| formula | system | theory | remark | result |
|---|---|---|---|---|
| Si0.5Ge0.5(100)-(2×1):F (one F per dimer atom) | etch step F2(g) → F (on a further Si) + F (on the site's neighbour Ge and a further Ge), with the surface's Ge-Ge parted (the first reaction of F2 near the Si-Ge back bond of (*Ge)2(*GeF)SiF), at a site with one Si that starts bonded to F at 1.59, Ge at 2.38, Ge at 2.39 and Ge at 2.46 Å, 1.22 nm² cell | HSE06-D3(BJ)//r2SCAN+rVV10 | its k-points omit Γ, so the gap may be too wide; one random arrangement of the alloy | calculated electronic gap of the starting thin slab model, counting surface states 1.82 eV; vacuum-aligned HOMO level of the starting slab -7.38 eV; E_LUMO − E_vac of the slab before reaction -5.55 eV; calculated thin-slab energy gap at the reaction saddle point, taking surface states into account 1.42 eV; calculated thin-slab energy gap with the products still on the surface, taking surface states into account 1.83 eV |
| (101) face of low cristobalite (SiO2) bearing 4.9 F atoms per nm² | etch step (*O)2SiF2 + CF3(g) → (*O)SiF2(CF3) + *O• (CF3• breaking the Si-O back bond, from the Si side; once the site has reacted with 1 HF), periodic slab with a lateral area of 1.63 nm² | HSE06-D3(BJ)//r2SCAN+rVV10 | its electronic state is in doubt | calculated thin-slab energy gap at the reaction saddle point, taking surface states into account 1.43 eV |
| (111) surface of germanium with every outermost atom terminated by a single hydrogen atom | etch step (*Ge)GeH(OH)2 + HF(g) + H2O(g) → *GeH + GeHF(OH)2(g) + H2O(g) (HF breaking the last Ge-Ge back bond, with H2O as the proton's relay), periodic slab with a lateral area of 1.25 nm² | HSE06-D3(BJ)//r2SCAN+rVV10 | its k-points omit Γ, so the gap may be too wide | calculated electronic gap of the starting thin slab model, counting surface states 1.82 eV; vacuum-aligned HOMO level of the starting slab -4.92 eV; E_LUMO − E_vac of the slab before reaction -3.10 eV; calculated gap between the highest occupied and lowest unoccupied levels of the thin slab, surface states included, after the step and loss of any gaseous product 1.82 eV; highest occupied energy level of the slab relative to vacuum after the reaction step and removal of any gaseous product -4.87 eV; vacuum-referenced energy of the slab's lowest unoccupied state after reaction and desorption of any volatile product -3.05 eV |
| Cl/Si(100)-(2×1) with Cl-Si-Si-Cl dimers | etch step (*O)2(*SiCl)SiCl → the surface without it + SiCl2(g) (SiCl2 leaving, with its neighbour's Cl; O inserted in two of its back bonds), periodic slab with a lateral area of 1.18 nm² | r2SCAN+rVV10 | its k-points omit Γ, so the gap may be too wide | calculated electronic gap of the starting thin slab model, counting surface states 1.59 eV |